Simulation summary

Q: What does HSE06//r²SCAN+rVV10 give for the reaction HCl(g) → HCl(surface, split or whole) on 4H-SiC(000-1) with one H per top C atom, after an uptake of 3.1 HCl nm⁻² (0.98 nm² surface cell) (remark: r2SCAN+rVV10 missed its lab check on metals; a rebuilt layer, which a real surface needn't reach; on the hexagonally stacked one of this polytype's two terraces)?
A: The cumulative average reaction energy up to this coverage, starting from zero is -0.48 eV and the average ΔE of reaction over the coverage range from 2.0 per nm² to the present coverage is -1.06 eV.

Task: estimate the RPBE//r²SCAN+rVV10 result for the reaction H2O(g) → O(surface) + H2(g) on diamond(111), with one H on each top C atom, after adsorbing 9.1 O per nm² (0.88 nm² surface cell) (remark: r2SCAN+rVV10 missed its lab check on metals).
Answer: cumulative average reaction energy up to this coverage, starting from zero 1.02 eV

Task: estimate the rev-vdW-DF2//r²SCAN+rVV10 result for the reaction O(surface) + 2 HF(g) → 2 F(surface) + H2O(g) on reconstructed fluorinated rutile TiO₂(110) bearing terminal and bridging F, with 5.2 O/nm² each substituted by 2 F (1.15 nm² surface cell) (remark: not checked against measurements; a rebuilt layer, which a real surface needn't reach; sensitive to the slab's thickness).
Answer: average ΔE of reaction over the coverage range from 3.5 per nm² to the present coverage -0.80 eV

Task: estimate the RPBE//r²SCAN+rVV10 result for the reaction 1/2 H2(g) → H(surface) on H-passivated Si(110) slab, one H per top Si atom, with 9.6 H per square nanometre adsorbed on it (1.25 nm² surface cell) (remark: r2SCAN+rVV10 missed its lab check on metals; a rebuilt layer, which a real surface needn't reach).
Answer: cumulative average reaction energy up to this coverage, starting from zero 0.07 eV and average ΔE of reaction over the coverage range from 6.4 per nm² to the present coverage 0.05 eV

Task: estimate the r²SCAN+rVV10 result for the reaction Cl(surface) + 1/2 F2(g) → F(surface) + 1/2 Cl2(g) on mixed Cl/F-terminated Ge(100)-(2×1), made from the one-Cl-per-dimer-atom surface by replacing 4.7 Cl per nm² with F (1.28 nm² surface cell) (remark: this method missed its lab check on metals).
Answer: cumulative average reaction energy up to this coverage, starting from zero -1.51 eV

Task: estimate the rev-vdW-DF2//r²SCAN+rVV10 result for the reaction H2O(g) → O(surface) + H2(g) on O adsorbed on clean Ta(110), coverage 6.5 nm⁻² (0.92 nm² surface cell) (remark: r2SCAN+rVV10 missed its lab check).
Answer: cumulative average reaction energy up to this coverage, starting from zero -2.59 eV

Task: estimate the HSE06//r²SCAN+rVV10 result for the reaction OH(surface) + 1/2 Br2(g) → Br(surface) + 1/2 O2(g) + 1/2 H2(g) on hydroxylated MgO(111), with 13.1 bridging OH per nm², after replacing 9.8 OH per nm² by Br (0.92 nm² cell) (remark: not checked against measurements; a rebuilt layer, which a real surface needn't reach).
Answer: cumulative average reaction energy up to this coverage, starting from zero 2.38 eV

Q: What does RPBE//r²SCAN+rVV10 give for the reaction O(surface) + Br2(g) → 2 Br(surface) + 1/2 O2(g) on initially bare monoclinic WO₃ (001) surface after exchanging 1.8 O nm⁻² for 2 Br apiece (1.08 nm² surface cell) (remark: not checked against measurements)?
A: The cumulative average reaction energy up to this coverage, starting from zero is 1.74 eV.